- clean W(110) surface versus an a-SiO2 surface with 4.1 OH groups per nm², initial uptake of TaCl5 after the inhibitor aniline (100 Pa; a full layer wherever it stays), under 10 Pa of precursor: transition-state theory on rev-vdW-DF2//r2SCAN+rVV10 (no better than guessing on published processes) (remark: this method missed its lab check on sticking probabilities; first steps on ideal surfaces, not a film's selectivity; one patch of a glass that a learned potential made; the slab has a lower form; this approach missed its lab check on selectivity; uptake on W(110) may be too high) decadic logarithm of the uptake rate ratio r(W(110))/r(SiO2) at 250 °C 0.4, decadic logarithm of the uptake rate ratio r(W(110))/r(SiO2) at 400 °C 0.8, decadic logarithm of the uptake rate ratio r(W(110))/r(SiO2) at 550 °C 1.0